We ran r²SCAN on an O vacancy with added H and F near the interface of amorphous HfO2 on amorphous SiO2 (0.3 Å into the amorphous HfO2 from interface 1) (remark: one site in one model; a lower structure may be missing; not checked against measurements) and found that its energy to remove the bound H and F as free atoms at constant charge +2 is 7.94 eV, its E_bind (free H and F atom reference, >0 = bound), E_F = E_VBM of amorphous HfO₂ is 7.94 eV and its E_b(H + F), free-atom reference, positive if bound, E_F = E_VBM + E_g/2 of amorphous HfO₂ is 8.16 eV.

We ran HSE06 on a regular As-As bond with added H and F near the interface of Al2O3 on As-terminated In0.5Ga0.5As(001) (d = 1.2 Å into In₀.₅Ga₀.₅As, interface 1: upper As-term. In₀.₅Ga₀.₅As(001)/Al₂O₃) (remark: one site in one model; the defect moves or rebonds away from this site; includes a wider rearrangement of the stack; not checked against measurements) and found that its energy to remove the bound H and F as free atoms at constant charge +2 is 7.28 eV.

When an O vacancy plus added H and F near the interface between amorphous Al₂O₃ and the amorphous SiO₂ beneath it (1.2 Å deep in a-Al₂O₃, measured from interface 1) is calculated with r²SCAN (remark: one site in one model; includes a wider rearrangement of the stack; not checked against measurements), the energy to remove the bound H and F as free atoms at constant charge 0 is 10.53 eV and the energy released on binding a free H atom and a free F atom, E_F = E_CBM of a-Al₂O₃ is 10.53 eV.